DFT results

| Formula | Symmetry | Method | Remark | Alloy formation enthalpy from the P2/c parent compounds AgInW$_2$O$_8$ and AgAlW$_2$O$_8$ [meV per atom] |
|---|---|---|---|---|
| Ag2AlInW4O16 | P2 | HSE03 | doubtful: it includes the strain energy of another functional's geometry | 13.20 |